Calculated properties

With transition-state theory on optB88-vdW//r2SCAN+rVV10, we obtain for the reaction O-H* + Ru(tmm)(CO)3 → O-Ru(CO)3(tmm·H)* (Ru(tmm)(CO)3 = tricarbonyl(trimethylenemethane)ruthenium) at a full inhibitor layer of benzotriazole (bound by benzotriazole + OH* → C6H4N3* + H2O; 2.1 per nm²), less one molecule per cell, on amorphous SiO2 surface with an OH density of 4.1 nm⁻² (1.45 nm² cell, gas at 10 Pa) (remark: not checked against measurements; a lower path may exist; one patch of a glass that a learned potential made; the reference layer relaxed to a lower form; the slab has a lower form; with estimated vibrations) a k_B T² d ln k/dT for the reaction from the adsorbed state at 250 °C of 1.49 eV, a log10 k_fwd (k_fwd in s⁻¹, adsorbed reactant) at 250 °C of -1.3, a log10 of the backward rate constant (s⁻¹) at 250 °C of -0.3 and a base-10 logarithm of the per-site forward rate in s⁻¹ at 250 °C, assuming no reverse reaction of -6.7.
With transition-state theory on optB88-vdW//r2SCAN+rVV10, we obtain for the reaction N-H* + MoO2Cl2 → N-MoO2Cl* + HCl at a full inhibitor layer of 2,2,6,6-tetramethyl-3,5-heptanedione (enol) (bound by Hthd + NH2* → C11H19O2* + NH3; 1.7 per nm²), less one molecule per cell, on a-Si3N4 surface bearing 4.3 NH2 groups and 4.3 NH groups per nm² (1.16 nm² cell, gas at 10 Pa) (remark: not checked against measurements; its edge-sharing tetrahedra may be unusually reactive; one patch of a glass that a learned potential made; the reference layer relaxed to a lower form; the slab has a lower form; with estimated vibrations) a k_B T² d ln k/dT for the reaction from the adsorbed state at 400 °C of 1.06 eV, a log10 k_fwd (k_fwd in s⁻¹, adsorbed reactant) at 400 °C of 5.3, a log10 of the backward rate constant (s⁻¹) at 400 °C of 10.1, an Arrhenius activation energy of the gaseous product's desorption step, 400 °C of 0.44 eV, a log10 of the first-order rate constant for desorption of the gaseous product in s⁻¹ at 400 °C of 11.8 and a log10 of the reactive sticking probability at 400 °C of -3.0.
With transition-state theory on optB88-vdW//r2SCAN+rVV10, we obtain for the reaction Hf(MeCp)2Me(OMe) → C14H19HfO* + H* (by C-H scission; Hf(MeCp)2Me(OMe) = methoxo(methyl)bis(methylcyclopentadienyl)hafnium) at a full inhibitor layer of pyridine (bound by pyridine → pyridine*; 2.5 per nm²) on bare (0001) face of ruthenium (1.57 nm² cell, gas at 10 Pa) (remark: not checked against measurements; the inhibitors move aside, over an unknown barrier; with estimated vibrations) a k_B T² d ln k/dT for the reaction from the adsorbed state at 250 °C of 1.29 eV, a log10 k_fwd (k_fwd in s⁻¹, adsorbed reactant) at 250 °C of -2.0, a log10 of the backward rate constant (s⁻¹) at 250 °C of 4.1 and a log10 of the reactive sticking probability at 250 °C of -11.8.